DFT results

compound	case	functional	remark	initial-state O 1s binding-energy shift (relative to its element's mean in the defect-free film) [eV]	initial-state O 1s binding-energy shift (relative to the same atom without the defect) [eV]
non-crystalline InGaZnO4 formed by cooling at 3 kelvin per picosecond	O atom (bonded to 1 In and 2 Zn; 2.58 Å from the defect) at interstitial H (charge -1; as H on metal; nearest metals Ga at 1.6 Å, Zn at 2.0 Å, Zn at 2.4 Å, Ga at 3.1 Å and Zn at 3.1 Å)	r2SCAN meta-GGA	not checked against measurements; a learned potential made the glass; usually not the lowest form at this charge; without the cell's charged background, about 0.2 eV higher per unit of positive charge; with the core hole its sign may differ	-0.89	0.04